Computed values

crystal, space group, system, functional, remark, result, observed
InTi, Pm-3m, -, DFT-PBEsol, doubtful, magnetic moment per atom 0.00 μ_B/atom, -
MoTa, Cmmm, +2.25% (100) biaxial strain, DFT-PBE, -, longest Mo–X distance (X = first-shell neighbor) 2.864 Å; relative change in the (100) interplanar spacing -1.873 %, -
MnS2, Pnnm, +1.5% axial strain in the [100] direction, DFT-r2SCAN, -, maximum local spin moment 1.484 Bohr magnetons, "unstrained MnS2 (pyrite, Pa-3): ordered moment = 5 μB (for Mn)"
Br6K2Se, Fm-3m, +0.75% (001) biaxial strain, DFT-PBEsol, doubtful, hole effective mass (harmonic mean over directions) 0.955 m_0, -
InSiZr2, P6_3/mmc, -, TPSS, -, density of states within about 0.2 eV of the Fermi energy 0.597 states/eV per atom, -
Ge5SSe2Te2, Cm, -, HSE06@PBE, -, calculated lowest direct bandgap 0.516 eV, -
1T-PtS2, -, constrained to the PtSe2 lattice, rev-vdW-DF2, -, calculated E_gap 0.30 eV, unstrained PtS2 (P-3m1): band gap = 0.95 eV
rock-salt ClCs, -, +2% axial strain in the [110] direction, DFT-PBEsol, -, "lowest optical phonon frequency at Γ (imaginary shown as negative) 93.38 1/cm; orientationally averaged electronic relative permittivity εr,∞ 2.497", unstrained ClCs (Pm-3m): electronic permittivity = 2.6 (table mostly at 300 K)
ordered KTa0.5Nb0.5O3, Pm, -, BLYP, doubtful: it includes the strain energy of another functional's geometry, enthalpy of formation -2.80 eV per atom, -
Ba2O9SrTi3, Cmmm, -, rigid-ion Morse (force field), without LO-TO splitting, highest Γ-point phonon frequency 695 1/cm, -
TaHf2Si3C6, P3m1, -, DFT-PBEsol, -, V/N 12.6 Å^3/atom, -
YSc7N8, P2/m, -, PET-OMat-S (machine-learned potential), -, arithmetic mean of the Voigt and Reuss shear moduli 143.3 GPa; Hill-averaged Young's modulus 342.4 GPa, -
N2NbZr, P3m1, -, LAK, doubtful: it includes the strain energy of another functional's geometry, enthalpy of formation -1.35 eV per atom, -
Th2N2BrCl, P21/m, -3% biaxial strain in the (001) plane, r²SCAN+rVV10, -, V/N 19.4 Å^3/atom, -
Sr2ZrPbO6, P4/m, -, MACE-MPA-0 (machine-learned potential), -, bulk elastic modulus 126 GPa, -
Ca4P2O, I4/mmm, +1.12% shear strain between [001] and [110], DFT-PBE, -, calculated E_gap 1.19 eV, -
rutile HfO2, P4_2/mnm, -, GW (G0W0@PBE), -, calculated E_gap 5.49 eV, HfO2 (phase not stated): band gap = 5.68 eV
ordered AlSe0.75S0.25, P3m1, -3% (0001) biaxial strain, DFT-r2SCAN, -, hole effective mass (harmonic mean over directions) 0.505 m_0, -
ordered Hf0.5Ti0.5O2, P2_1/c, -, DFT-PBEsol, -, lattice constant a 5.598 Å; lattice parameter b 4.730 Å; lattice parameter c 5.614 Å; D_calc 7.066 g cm⁻³; mean nearest-neighbour (NN) spacing 1.968 Å; interaxial angle β in the conventional cell 113.3 °, Hf0.5Ti0.5O2 (Pbcn): density = 7.21 g/cm³
BaLiO6ScTe, F-43m, -, DFT-PBE, -, hole effective mass (harmonic mean over directions) 0.957 m_0, -
Ge5Ta3, P4/mmm, -, MS2, doubtful: it includes the strain energy of another functional's geometry, enthalpy of formation 0.15 eV per atom, -
O6Sn5Zn, P4mm, -, vdW-DF-C09, -, enthalpy of formation -1.47 eV per atom, -
ordered In0.75Ga0.25P0.5As0.5, Pmm2, -, PET-OMAD-S (machine-learned potential), -, enthalpy of formation -0.22 eV per atom, -
GeO6Si2, C2, +0.5% (001) biaxial strain, DFT-PBE, -, V/N 13.8 Å^3/atom, -